Computed values

PBEsol run on AlN in F-43m, C substituting for N, 1 in 16 finished: net magnetic moment of the simulation cell (spin only) = 0.998 μB, highest spin moment of any atom = 0.260 μB
PBE run on ZrSi2N4 in Pm, neutral N vacancy (site 8 of 8), 28-atom cell (remark: doubtful) finished: net magnetic moment of the simulation cell (spin only) = 0.500 μB, highest spin moment of any atom = 0.039 μB
LDA run on MgZnGeO4 in Imma, N on the O site (NO) (next to 1 Ge, 1 Mg and 2 Zn), on 1 of 16 sublattice sites finished: net magnetic moment of the simulation cell (spin only) = 1 μB, highest spin moment of any atom = 0.574 μB
PBEsol0 run on Mg7ZnO8 in P2/m, Li on the Mg site (LiMg) (site 3 of 5), 7.14% Li doping finished: net magnetic moment of the simulation cell (spin only) = 1 μB, highest spin moment of any atom = 0.168 μB
PBE run on antifluorite Na2Te, neutral Na self-interstitial (Na_i), 24 atoms per supercell (remark: doubtful) finished: net magnetic moment of the simulation cell (spin only) = 0.000 μB, highest spin moment of any atom = 0.000 μB
r²SCAN+rVV10 run on InGa3Te4 in P3m1, Cl on the Te site (ClTe) (site 2 of 4), 25% Cl doping (remark: doubtful: the moment doesn't fit the electron count, so bands are partly filled on this k-mesh) finished: net magnetic moment of the simulation cell (spin only) = 0.755 μB, highest spin moment of any atom = 0.187 μB
PBE+D3 run on β-GaAlO3 in C2/m, Mg substituting for Ga, 16.7% Mg finished: net magnetic moment of the simulation cell (spin only) = 0.998 μB, highest spin moment of any atom = 0.101 μB
rSCAN run on zinc-blende ZnS, N on the S site (NS), 25% N doping (remark: doubtful) finished: net magnetic moment of the simulation cell (spin only) = 0.310 μB, highest spin moment of any atom = 0.041 μB
PBE run on w-BN, neutral interstitial H atom (H_i), 36 atoms per supercell finished: net magnetic moment of the simulation cell (spin only) = 1 μB, highest spin moment of any atom = 0.586 μB
PBE+D3(BJ) run on AlBN2 in Cm, neutral B vacancy (VB) (site 2 of 3), 36 atoms per supercell (remark: doubtful: the moment doesn't fit the electron count, so bands are partly filled on this k-mesh) finished: net magnetic moment of the simulation cell (spin only) = 1.272 μB, highest spin moment of any atom = 0.412 μB
PBEsol run on TaNbO5 in P2/m, As on the O site (AsO) (site 5 of 6), 10% As doping (remark: doubtful) finished: net magnetic moment of the simulation cell (spin only) = 0.143 μB, highest spin moment of any atom = 0.050 μB
revPBE run on Hf2ZrTiO8 in Pm, Ta on the Hf site (TaHf) (site 1 of 2), on 1 of 4 sublattice sites finished: net magnetic moment of the simulation cell (spin only) = 1 μB, highest spin moment of any atom = 0.517 μB